| crystal | space group | system | method | remark | result |
|---|---|---|---|---|---|
| Tm3AlO6 | R-3 | (12-32) surface | DFT-r2SCAN | - | surface energy 1.64 J/m² |
| tetragonal lanthanum carbide(1 1 0) surface | I4/mmm | - | r2SCAN+rVV10 | - | surface energy 0.83 J/m² |
| CaCdZnAs2 (calcium cadmium zinc arsenide) | P3m1 | - | DFT-r2SCAN | - | G 33 GPa; modulus of elasticity in tension 83 GPa |
| Zr6Pb2C3H4 | R-3m | - | DFT-r2SCAN | - | crystal density 7.79 g/cm^3; E_coh 5.58 eV/atom; DOS at EF 0.208 per eV per atom |
| CaInGe2Te4 | R-3m | - | DFT-r2SCAN | - | E_compound − E_competing phases 142 meV/atom; DOS at EF 0.37 per eV per atom |
| Ga4AsPS3(1 0 0) surface | Pca21 | - | r2SCAN+rVV10 | - | surface energy 0.62 J/m² |
| Pd2Sn3 intermetallic | P63/mmc | (10-10) face | DFT-r2SCAN | - | surface energy 0.78 J/m² |
| L12 Ni3Ge | - | - | DFT-r2SCAN | - | average volume per atom 11.0 A^3/atom |
| GdCu8Mg3AlSi3Te4Se12 | Pm | - | DFT-r2SCAN | the magnetic order is undecided | highest magnetic moment on any atom 6.99 Bohr magnetons; saturation magnetic polarisation Js 0.11 T; magnetic energy difference ΔE = E_other − EFM (lowest-energy other order) -1 meV per magnetic atom |
| La2BN3 | Cmcm | - | DFT-HSE06 | - | calculated band-gap energy 0.84 eV |
| SrLa3Sc2Mg2Ge4H3 | P4/nmm | - | DFT-r2SCAN | - | crystal density 4.97 g/cm^3; E_compound − E_competing phases 34 meV/atom; E_coh 3.95 eV/atom; DOS at EF 0.16 per eV per atom |
| PtAuSe4 (platinum gold selenide) | P2/m | - | r2SCAN+D4 | - | average volume per atom 21.7 A^3/atom |